Calculated properties

compound; symmetry; case; method; largest In–ligand distance in the first coordination shell [Å]; ΔV/V0 [%]
thortveitite-type In2Ge2O7; C2/m; at 7.5 GPa; PBE; 2.212; -5.297